| compound | symmetry | system | functional | remark | highest Γ-point phonon frequency [1/cm] |
|---|---|---|---|---|---|
| As1 B5 N2 P2 | No. 119 | - | GFN1-xTB (tight binding) | without LO-TO splitting | 908 |
| Sc2SeP | P63/mmc | - | HSE06 hybrid DFT | without LO-TO splitting | 373 |
| Al4 Mg1 Nb1 | No. 216 | - | r2SCAN meta-GGA | without LO-TO splitting | 535 |
| Hf2 Ir1 Ta1 | No. 123 | on the lattice of Hf2TaNi | optPBE-vdW | without LO-TO splitting | 179 |